Relaxed structures from a DFT study of a free-standing 1.57 nm diameter [100] nanowire of TiSi2 (Fddd); with a the shortest axis and c the longest, 66 atoms per repeat

They can include metastable forms, forms that only their symmetry keeps from distorting, and reference structures, such as a clean host or a free molecule. Many lattices were held, and may come from another functional.

A wire (44 Si and 22 Ti atoms), relaxed in PBEsol:
66
Lattice="4.7813 0 0 0 26.4 0 0 -13.2 22.8631" pbc="T F F"
Si 3.562 3.117 4.875
Ti 1.15 4.226 5.001
Si 3.478 5.556 5.036
Si 1.346 6.894 5.021
Ti 3.683 8.22 5.046
Si 1.188 9.462 5.033
Si 0.122 11.29 6.725
Si 4.71 0.916 7.022
Ti 2.355 2.098 7.031
Si 4.759 3.351 7.033
Si 2.416 4.783 7.119
Ti 0.049 6.144 7.12
Si 2.463 7.53 7.132
Si 0.105 8.855 7.139
Ti 2.531 10.255 7.09
Si 1.498 12.799 7.941
Ti 3.801 12.137 9.078
Ti 1.188 0.147 9.151
Si 3.606 1.272 9.177
Si 1.211 2.787 9.168
Ti 3.62 4.079 9.211
Si 1.246 5.451 9.228
Si 3.65 6.8 9.244
Si 3.681 9.469 9.248
Ti 1.28 8.179 9.257
Si 1.329 10.859 9.25
Ti 1.711 13.34 10.48
Si 4.728 -0.473 11.224
Si 2.394 0.681 11.298
Ti 0.044 2.129 11.294
Si 2.422 3.365 11.298
Si 0.04 4.803 11.322
Ti 2.43 6.134 11.341
Si 0.056 7.481 11.375
Si 2.461 8.817 11.369
Ti 0.082 10.281 11.374
Si 2.547 11.283 11.388
Si 4.248 13.123 11.361
Si 2.767 14.247 12.788
Ti 3.668 0.135 13.42
Si 1.236 1.286 13.411
Si 3.637 2.781 13.402
Ti 1.252 4.077 13.411
Si 3.632 5.425 13.442
Ti 1.074 12.247 13.355
Si 1.246 6.811 13.469
Ti 3.615 8.16 13.509
Si 1.235 9.485 13.526
Si 3.564 10.809 13.491
Si 3.239 12.881 14.657
Ti 2.493 2.014 15.507
Si 0.072 3.318 15.509
Si 0.07 11.468 15.527
Si 0.144 0.835 15.591
Si 2.428 4.707 15.556
Ti 0.052 6.095 15.561
Si 0.079 8.742 15.573
Si 2.466 7.396 15.661
Ti 2.439 10.21 15.741
Si 0.172 10.276 17.503
Si 1.073 2.595 17.595
Ti 3.582 3.81 17.622
Si 1.207 5.195 17.67
Ti 1.008 7.835 17.721
Si 3.555 6.368 17.786
Si 3.262 8.755 17.978

A wire (44 Si and 22 Ti atoms), relaxed in r2SCAN:
66
Lattice="4.7813 0 0 0 26.4 0 0 -13.2 22.8631" pbc="T F F"
Si 3.504 3.104 4.808
Ti 1.106 4.221 4.994
Si 3.43 5.493 5.039
Si 1.415 6.878 5.04
Ti 3.752 8.138 5.035
Si 1.304 9.328 4.953
Si 0.068 11.382 6.891
Si 4.671 0.82 7.004
Ti 2.331 2.04 7.008
Si 4.723 3.255 6.996
Si 2.394 4.743 7.115
Ti 0.043 6.14 7.107
Si 2.473 7.559 7.136
Si 0.131 8.95 7.087
Ti 2.507 10.306 7.1
Si 1.459 12.871 8.025
Ti 1.197 0.096 9.11
Si 3.613 1.221 9.156
Si 1.207 2.771 9.157
Ti 3.619 4.056 9.203
Si 1.243 5.432 9.224
Si 3.648 6.814 9.242
Ti 3.747 12.2 9.215
Ti 1.271 8.195 9.255
Si 3.672 9.478 9.251
Si 1.293 10.902 9.292
Ti 1.522 13.351 10.581
Si 4.718 -0.565 11.146
Si 2.402 0.61 11.264
Ti 0.06 2.058 11.291
Si 2.443 3.299 11.303
Si 0.059 4.763 11.326
Ti 2.447 6.097 11.35
Si 0.061 7.444 11.376
Si 2.453 8.814 11.387
Ti 0.054 10.265 11.413
Si 2.517 11.278 11.407
Si 4.027 13.309 11.554
Si 2.316 14.656 12.622
Ti 3.706 0.037 13.356
Si 1.287 1.207 13.396
Si 3.681 2.723 13.432
Ti 1.278 4.01 13.43
Ti 1.122 12.267 13.393
Si 3.664 5.373 13.453
Si 1.255 6.781 13.469
Ti 3.626 8.133 13.503
Si 1.254 9.503 13.564
Si 3.545 10.892 13.59
Si 3.503 13.299 14.05
Si 0.229 0.636 15.495
Ti 2.563 1.892 15.545
Si 2.51 4.618 15.548
Si 0.175 3.101 15.595
Ti 0.082 6.045 15.581
Si 2.453 7.396 15.632
Si 0.074 8.731 15.564
Si 4.638 11.737 15.559
Ti 2.421 10.162 15.826
Si 0.105 10.265 17.386
Si 1.4 5.176 17.643
Ti 3.748 3.922 17.66
Si 3.445 6.515 17.703
Ti 1.014 7.785 17.728
Si 1.33 2.766 17.764
Si 3.236 8.855 18.156
